Calculated properties

Compound, Case, Theory, Remark, "Activation energy of permeability (peak of the lowest-barrier path across the glass, gas-phase reference) [eV]", Migration energy Em (deepest site to the peak of the lowest-barrier path across the glass) [eV]
a-SiO2 with a low mass density, "one HCl molecule, at the bottleneck of one simulation cell, within a ring of 9 Si and 9 O, centered 2.44 Å from the nearest atom of the unperturbed glass, shortest contact H···O 1.67 Å", PBE0-D3(BJ) on r2SCAN+rVV10 geometries, "not checked against measurements; the glass is a bond-switching model; the top is approximate, as no saddle converged", -0.06, 0.35